Calculated properties

At the r2SCAN+rVV10 level, NaLiMg4Ga2Te8 (P-42m) shows a theoretical density of 4.09 g/cm^3, a decomposition energy (negative if stable) of 26 meV/atom and a cohesive energy per atom of 3.10 eV atom⁻¹.
According to r²SCAN, Ta6Au5C4 (P3m1) has a theoretical density of 16.26 g/cm^3, a decomposition energy (negative if stable) of -9 meV/atom, a cohesive energy per atom of 6.84 eV atom⁻¹ and a density of states at the Fermi energy of 0.30 per eV per atom.